DFT results

r2SCANh predicts that CaSiP2 in I-42d, No. 122 has a net magnetization of 0.00 Bohr magnetons per atom.
HSEsol predicts that TlAlTe2 in I-42d has a heat of formation of -0.46 eV/atom.
r2SCAN+rVV10 predicts that NaLaS2 in P-3m1 has a net magnetization of 0.00 Bohr magnetons per atom.
DFT (PBE) predicts that Mg5B14 in P6/mmm, No. 191 has a net magnetization of 0.00 Bohr magnetons per atom.